Calculated properties

Within r2SCAN+rVV10, PuPa2Tl3Te6 [C2/m, #12] is found to have a normalized first moment of the occupied Te 5p projected density of states about the VBM of -3.23 eV. Within r2SCAN+rVV10, CuCe2CsS4 [Cmcm, #63] is found to have a normalized first moment of the occupied Cu 3d projected density of states about the VBM of -2.51 eV, a S 3p PDOS per atom integrated over occupied states of 4.8 and a normalized first moment of the occupied S 3p projected density of states about the VBM of -3.48 eV. Within r2SCAN+U+rVV10, Mn2CaTl3Cl9 [P-3m1, #164] is found to have a normalized first moment of the occupied Cl 3p projected density of states about the VBM of -1.89 eV. Within r2SCAN+rVV10, CuCe2CsTe4 [Cmcm, #63] is found to have a normalized first moment of the occupied Cu 3d projected density of states about the VBM of -2.09 eV, a Te 5s PDOS per atom integrated over occupied states of 1.7, a normalized first moment of the occupied Te 5s projected density of states about the VBM of -10.82 eV, a Te 5p PDOS per atom integrated over occupied states of 4.7 and a normalized first moment of the occupied Te 5p projected density of states about the VBM of -2.35 eV. Within r2SCAN+rVV10, GaCs3Te3 [C2/m, #12] is found to have a normalized first moment of the occupied Te 5s projected density of states about the VBM of -9.77 eV, a Te 5p PDOS per atom integrated over occupied states of 4.9 and a normalized first moment of the occupied Te 5p projected density of states about the VBM of -0.97 eV. RbTlHg2Se4 [I222] was studied in r2SCAN+rVV10, where its normalized first moment of the occupied Hg 5d projected density of states about the VBM equals -6.36 eV, its Se 4p PDOS per atom integrated over occupied states equals 4.8 and its normalized first moment of the occupied Se 4p projected density of states about the VBM equals -1.39 eV. Within r2SCAN+U+rVV10, WSe6ICl6 [P-1, #2] is found to have a normalized first moment of the occupied Cl 3p projected density of states about the VBM of -2.79 eV. GaBaSbS4 [P21/m, #11] was studied in r2SCAN+rVV10, where its normalized first moment of the occupied Sb 5s projected density of states about the VBM equals -7.98 eV, its Sb 5p PDOS per atom integrated over occupied states equals 2.3, its S 3p PDOS per atom integrated over occupied states equals 4.8 and its normalized first moment of the occupied S 3p projected density of states about the VBM equals -2.00 eV. Within r2SCAN+U, UBaKCl6 [P-31c, #163] is found to have a normalized first moment of the occupied U 5f projected density of states about the VBM of -0.07 eV, a Cl 3p PDOS per atom integrated over occupied states of 5.6 and a normalized first moment of the occupied Cl 3p projected density of states about the VBM of -4.02 eV. Within r2SCAN+rVV10, TiMnRb2S4 [Fddd, #70] is found to have a normalized first moment of the occupied S 3p projected density of states about the VBM of -2.51 eV. AcSeCl [Pnma, #62] was studied in r2SCAN+rVV10, where its normalized first moment of the occupied Cl 3p projected density of states about the VBM equals -4.01 eV. Within r2SCAN+rVV10, Ag3LaCl6 [R-3, #148] is found to have a normalized first moment of the occupied Cl 3p projected density of states about the VBM of -2.61 eV. Ag8GeTe6 [P1, #1] was studied in r2SCAN+rVV10, where its normalized first moment of the occupied Te 5s projected density of states about the VBM equals -11.30 eV, its Te 5p PDOS per atom integrated over occupied states equals 4.6 and its normalized first moment of the occupied Te 5p projected density of states about the VBM equals -2.83 eV. Within r2SCAN+rVV10, In2SiTe [I-42d, #122] is found to have a normalized first moment of the occupied Te 5s projected density of states about the VBM of -11.38 eV, a Te 5p PDOS per atom integrated over occupied states of 4.3 and a normalized first moment of the occupied Te 5p projected density of states about the VBM of -2.83 eV. Cs2SeBr4Cl2 [I4/mmm, #139] was studied in r2SCAN+rVV10, where its normalized first moment of the occupied Cl 3p projected density of states about the VBM equals -1.80 eV. SrCsSbCl6 [P312, #149] was studied in r2SCAN+rVV10, where its normalized first moment of the occupied Cl 3p projected density of states about the VBM equals -2.03 eV.